DFT results

harmonic transition-state theory on RPBE//rev-vdW-DF2 predicts that the bond scission NH3(a) → NH2(a) + H(a) on Ru(10-15) with an ethylbenzene adlayer of 1.8 molecules/nm² (1.69 nm² cell, PhEt: ethylbenzene) has a log10 kf(200 °C) in s⁻¹ of 3.1, a log10 kf(300 °C) in s⁻¹ of 4.9, a log10 kf(400 °C) in s⁻¹ of 6.2 and a log10 of the reverse rate constant in s⁻¹ at 300 °C, per site at unit coverages of -0.1.

r2SCAN gives an O vacancy near the interface of Al2O3 on cation-terminated In0.5Ga0.5As(001) (0.0 Å into the amorphous Al2O3 from interface 2, the lower cation-terminated (001) face of In0.5Ga0.5As against Al2O3, total charge +1, reaction: H in the O vacancy → the vacancy + H on a nearby anion) (remark: one path at one site in one model; not checked against measurements) a forward barrier height of 1.92 eV.